Calculated properties

crystal & symmetry & case & expt. & method & remark & result \\
\hline
500 °C-annealed MoS$_2$ with a WS$_2$ content of 10% and niobium doping of 10^20.5 cm⁻³ (growth conditions: 800 °C, anion share 1, 10^−2 bar hydrogen) & - & - & - & r²SCAN & hydrogen from H2 or its compound with the anion, whichever gives it the lower chemical potential & log₁₀ of the valence-band hole concentration in cm⁻³ 20.50; acceptor transition level relative to the VBM 0.0992 eV; dopant chemical potential relative to saturation 0.0169 eV \\
erbium nickel silicide (ErNi2Si2) & I4/mmm, tetragonal & - & - & r²SCAN & - & formation energy -0.88 eV atom⁻¹ \\
NaTaTe2 & P63/mmc & - & - & r²SCAN & - & total magnetic moment per atom 0.00 μB/atom \\
YPdCu$_4$ & No. 187 & point defect $\mathrm{H_{i}}$ & - & r²SCAN & - & binding energy (BE) of one additional H atom 0.10 eV; volume occupied by a single inserted H atom 2.0 Å3; difference in total cell magnetic moment (with minus without one interstitial H atom) 0.00 μB \\
TmPd2In intermetallic & Fm-3m, cubic & - & - & r²SCAN & 4f moments left out & total magnetic moment per atom 0.00 μB/atom \\
Y$_2$Be$_2$SiO$_7$ & No. 113 & - & density = 4280 kg/m³ & r²SCAN & - & ρ$_{calc}$ 4.42 g/cc; energy above the lowest-energy combination of other phases -18 meV/atom; cohesive energy 6.81 eV atom⁻¹ \\
antifluorite K$_2$Se & - & point defect $\mathrm{V_{K}}$ & - & r²SCAN+rVV10, against HSE06's band edges & - & acceptor ionisation energy (E$_A$ − E$_V$) 1.23 eV; depth of the defect's deepest level from the nearer band edge 1.23 eV \\
Ho$_2$RhSi$_3$ & No. 194 & (10-12) face & - & r²SCAN & - & surface formation energy 1.64 J m-2 \\
Ta$_3$MnIn$_2$ & No. 99 & - & - & r²SCAN & - & mean atomic volume 18.6 Å3/atom \\
AlRh$_3$V$_4$O$_{16}$ & No. 12 & - & - & r²SCAN & - & ρ$_{calc}$ 4.71 g/cc; energy above the lowest-energy combination of other phases 3 meV/atom; cohesive energy 5.61 eV atom⁻¹ \\
Ba$_2$Pt$_2$BBr$_2$ & No. 139 & - & - & r²SCAN & - & ρ$_{calc}$ 7.58 g/cc; energy above the lowest-energy combination of other phases 65 meV/atom; cohesive energy 4.92 eV atom⁻¹; density of states at the Fermi level 0.35 per eV per atom \\
Si, doped with 10^20.37 cm⁻³ Ga, grown at 1200 °C with 10^0 bar of hydrogen, annealed at 600 °C & - & - & - & HSE (25% exact exchange in Si, 33% in Ge) defect energies with mass action & in holes, at the solubility limit & doping limit in cm⁻³ (log10) 20.06 \\